Simulation summary

Formula	Symmetry	Method	Remark	Formation energy from the elements [eV/atom]
trigonal Hg4Mg8TeS7Se4	P3m1, #156	AM05	doubtful: it includes the strain energy of another functional's geometry	-0.92